Simulation summary

Formula  System  Functional  Remark  Minimum adsorbate–surface I–Ni distance [angstrom]  Minimum adsorbate–surface Si–Ni distance [angstrom]  Minimum adsorbate–surface H–Ni distance [angstrom]  Largest I-Si bond length inside the adsorbate [angstrom]  Si-H bond length of the adsorbed species [angstrom]
SiHI3 on PF3-precovered (2.9 nm⁻²) Ni-terminated δ-Ni2Si(100), b<a<c  1.05 nm² cell  rev-vdW-DF2  the layer rearranges into a higher form than its reference, and a lower one may exist; an adsorbate has partly split; an adsorbed state may be short-lived  2.54  2.23  1.57  3.13  1.74